Task: estimate the LDA result for Ag2SnTe3 in Cmc21.
Answer: volume 32 Å³/atom

Q: What does AM05 give for ScZnPO in P4/nmm?
A: The volume is 14 Å³/atom.

Q: What does r2SCAN give for Mg₃Au₃Ge in R3̄m?
A: The density is 9.040 g/cm³, the mean distance to the nearest neighbour is 2.786 Å, the lattice constant a is 9.074 Å, the lattice constant c is 5.691 Å and the mean distance from the Au site to its 12 nearest neighbours is 2.945 Å.

Q: What does TASK give for Cu3PSSe3 in Cm?
A: The hole mass (harmonic mean over directions) is 0.345 m_e.